When dolomite CaMgC2O6 [R-3] is calculated with rVV10 (remark: doubtful), the hole mass (harmonic mean over directions) is 3.991 m_e. When Cs2PdIClBr2 [Pm, monoclinic] is calculated with r²SCAN (remark: doubtful), the hole mass (harmonic mean over directions) is 2.647 m_e. When NaHS (sodium bisulfide) [Pmc21, orthorhombic] is calculated with HSE06 (remark: doubtful), the hole mass (harmonic mean over directions) is 1.627 m_e. We ran TASK on RbKNaSb [P-6m2, hexagonal] and found that its hole mass (harmonic mean over directions) is 1.117 m_e. When C13H12N2O2 [P-1, triclinic] ((001) in-plane biaxial strain of +0.8%) is calculated with r²SCAN+D4, the hole mass (harmonic mean over directions) is 4.478 m_e, the energy relative to the unstrained cell is 0.031 meV/atom and the mean in-plane stress, positive in tension is 0.049 GPa. We ran r²SCAN+D3(BJ) on Te2O2SeS [Pm] (+2% biaxial strain in the (001) plane, other dimensions held) and found that its hole mass (harmonic mean over directions) is 0.793 m_e, its median energy of the optical transitions is 4.143 eV, its energy relative to the unstrained cell is 4.616 meV/atom and its mean in-plane stress, positive in tension is 1.949 GPa. We ran PBEsol on ordered MgSe0.1S0.1Te0.8 [C222, orthorhombic] and found that its hole mass (harmonic mean over directions) is 0.455 m_e. When AlGeTaO6 [P42nm] is calculated with mBJ, the hole mass (harmonic mean over directions) is 1.855 m_e. We ran PBEsol on Th2ZrO6 [P-3m1, trigonal] (remark: doubtful) and found that its hole mass (harmonic mean over directions) is 1.768 m_e. We ran WC on SrNiO3 (strontium nickelate) [P63mc, hexagonal] ((11-20) in-plane biaxial strain of -1.5%) (remark: doubtful) and found that its hole mass (harmonic mean over directions) is 3.567 m_e. We ran HSE06 on cubic double perovskite strontium aluminum niobate ((001) in-plane biaxial strain of +3%) (remark: doubtful) and found that its hole mass (harmonic mean over directions) is 1.171 m_e. We ran rev-vdW-DF2 on C22H18O2 [P-1] (at 2 GPa) (remark: doubtful) and found that its hole mass (harmonic mean over directions) is 3.579 m_e. When CsMg3CdBi3 [Pmm2, orthorhombic] is calculated with r²SCAN+D3(BJ), the hole mass (harmonic mean over directions) is 0.375 m_e. We ran r²SCAN on K4ThO4 [C2/m, monoclinic] (remark: doubtful) and found that its hole mass (harmonic mean over directions) is 3.272 m_e. We ran SCAN on K2Li2HfSe4 [C2/m, monoclinic] (remark: doubtful) and found that its hole mass (harmonic mean over directions) is 0.583 m_e. We ran HISS on Lu2NiO4 [Fmmm, orthorhombic] (remark: doubtful) and found that its hole mass (harmonic mean over directions) is 0.893 m_e.